Computed values

* gallium monosulfide in R$\bar{3}$m, two-dimensional (2D) nanosheet, layer count 1: PET-MAD-S 1.6+D3(BJ) (machine-learned potential) cleavage energy 0.33 J/m2